Computed values

1. Ba3Pt4In2 in C2/m: r²SCAN perceptual lightness L* 72, CIELAB red-green coordinate a* 1, CIELAB yellow-blue coordinate b* -1, CIELAB chroma 2
2. Ga2Sn3 in R-3c, No. 167: r²SCAN perceptual lightness L* 93, CIELAB red-green coordinate a* 1, CIELAB yellow-blue coordinate b* -1, CIELAB chroma 1